First-principles data

A neutral I vacancy in tetragonal K5PdO2I [P4/mmm, tetragonal] (36-atom supercell, elemental reference states) was studied in DFT (r2SCAN), where its defect formation energy equals 4.1 eV.
A neutral Al-on-Ti antisite (site 2 of 5) in Ti5Cu3Al2 [P3m1] (40-atom cell, from the pure elements) was studied in DFT (PBEsol), where its defect formation energy equals -1.1 eV.
A neutral interstitial Ar atom in hexagonal magnesium antimonide (Mg15Sb) [P-6m2, hexagonal] (supercell of 48 atoms, under antimony-rich conditions) was studied in DFT (r2SCAN), where its defect formation energy equals 4.6 eV.
Within PET-OMat-S (machine-learned potential), a neutral Ni vacancy in LaScNiS3 [P21/m] (24-atom cell, from the pure elements) is found to have a defect formation energy of 0.0 eV.
Within hybrid DFT (HSE06), a neutral C interstitial in TaNbC2 [P-6m2] (32-atom cell, from the pure elements) (remark: doubtful: it includes the strain energy of another functional's geometry) is found to have a defect formation energy of 3.1 eV.
A neutral In-on-Co antisite in Zr3Co2In3 [P31m] (24-atom cell, from the pure elements) was studied in DFT (r2SCAN), where its defect formation energy equals 0.6 eV.
Within MS0, a neutral P vacancy in BaSrPBr [R3m] (28-atom cell, from the pure elements) (remark: doubtful: it includes the strain energy of another functional's geometry) is found to have a defect formation energy of 3.8 eV.
Neutral Al on the Yb site in tetragonal intermetallic YbGa2Al2 [I4/mmm, tetragonal] (25-atom supercell, elemental reference states) was studied in SevenNet-0 (machine-learned potential), where its defect formation energy equals 2.5 eV.
Neutral Au on the Cu site in cubic intermetallic ZrAuCu4 [F-43m, cubic] (24-atom supercell, elemental reference states) was studied in r2SCAN+SOC, where its defect formation energy equals 0.1 eV.
Within DFT (r2SCAN), a neutral Na vacancy in Na2CrO4 [I-42m] (28-atom cell, from the pure elements) is found to have a defect formation energy of 5.4 eV.
Neutral Ta on the Pt site (site 1 of 2) in monoclinic tantalum tin platinum selenide (TaSnPt2Se8) [Pm, monoclinic] (24-atom supercell, elemental reference states) was studied in MACE-MPA-0 (machine-learned potential) (remark: doubtful: it includes the strain energy of another functional's geometry), where its defect formation energy equals -1.0 eV.
The neutral N self-interstitial in rhombohedral yttrium scandium aluminum nitride (Y6ScAlN8) [R-3m, rhombohedral] (48-atom supercell, elemental reference states) was studied in MACE-MPA-0 (machine-learned potential), where its defect formation energy equals 1.2 eV.
Within DFT (r2SCAN), a neutral Sb vacancy (site 1 of 2) in hexagonal barium antimonide (BaSb) [P-62m, hexagonal] (supercell of 36 atoms, under barium-rich conditions) (remark: doubtful) is found to have a defect formation energy of -0.7 eV.
Neutral Pd on the Ga site in tetragonal intermetallic RhPdGa [I4mm, tetragonal] (27-atom supercell, elemental reference states) was studied in DFT-LDA (remark: doubtful: it includes the strain energy of another functional's geometry), where its defect formation energy equals 1.7 eV.
Within DFT (r2SCAN), a neutral interstitial C atom in tetragonal scandium palladium telluride (ScPd5Te) [P4/mmm, tetragonal] (28-atom supercell, elemental reference states) is found to have a defect formation energy of 2.9 eV.
Within SG4, a neutral vanadium vacancy (site 1 of 5) in orthorhombic intermetallic V12MnAl3 [Pmmm, orthorhombic] (32-atom supercell, elemental reference states) (remark: doubtful: it includes the strain energy of another functional's geometry) is found to have a defect formation energy of 3.4 eV.
A neutral Zn-on-Te antisite (next to 1 Be and 3 Zn) in BeZnTe2 [P3m1] (36-atom cell, from the pure elements) was studied in hybrid DFT (HSE06), where its defect formation energy equals 3.7 eV.
Within hybrid DFT (HSE06), a neutral Si vacancy (site 6 of 9) in monoclinic SnGe2Si13 [Cm, monoclinic] (32-atom supercell, elemental reference states) (remark: doubtful: it includes the strain energy of another functional's geometry) is found to have a defect formation energy of 2.2 eV.
Within SCAN, neutral Cd on the Mg site (site 2 of 3) in monoclinic Mg3Cd3S5Se [Pm, monoclinic] (24-atom supercell, elemental reference states) (remark: doubtful: it includes the strain energy of another functional's geometry) is found to have a defect formation energy of 1.8 eV.
Within r2SCAN+SOC, a neutral Au vacancy (site 2 of 6) in orthorhombic intermetallic Au12AgIn3 [Amm2, orthorhombic] (32-atom supercell, elemental reference states) (remark: doubtful: it includes the strain energy of another functional's geometry) is found to have a defect formation energy of 0.4 eV.
A neutral Zn vacancy in monoclinic magnesium cadmium zinc oxide (Mg2CdZn2O5) [C2, monoclinic] (30-atom supercell, elemental reference states) was studied in hybrid DFT (HSE06) (remark: doubtful: it includes the strain energy of another functional's geometry), where its defect formation energy equals 7.3 eV.
Within hybrid DFT (HSE06), a neutral Cs vacancy in tetragonal cesium nickel fluoride (CsNi2F6) [I4_1/amd, tetragonal] (36-atom supercell, elemental reference states) (remark: doubtful: it includes the strain energy of another functional's geometry) is found to have a defect formation energy of 5.9 eV.
A neutral Hg vacancy (site 4 of 7) in triclinic CdHg7S3Te5 [P1, triclinic] (32-atom supercell, elemental reference states) was studied in PBEsol+D3(BJ) (remark: doubtful: it includes the strain energy of another functional's geometry), where its defect formation energy equals 2.2 eV.
A neutral interstitial O atom in tetragonal cobalt selenide (Co5Se8) [I-4m2, tetragonal] (supercell of 26 atoms, under cobalt-rich conditions) was studied in DFT-LDA (remark: doubtful: it includes the strain energy of another functional's geometry), where its defect formation energy equals -0.5 eV.